DFT results

According to DFT-PBEsol, a (11-20)-oriented surface of Ga3InLa4 (#166) (t_film = 10.6 Å) (remark: doubtful: the cells may differ in a second way, such as a distortion that only some of them made, so their differences needn't come from the stated change) has an electronic DOS in a window of about ±0.2 eV centered on the Fermi energy of 0.802 states/eV per atom.
At the optB88-vdW level, a (110)-cut slab of Ir8Ru (t_film ≈ 12 Å, surface ∥ parent {100}_cubic) shows a vacuum work function of 5.41 eV.